DFT results

trigonal CdHgSe2 (space group P3m1) / PBEsol / atomic volume 28.9 Å3/atom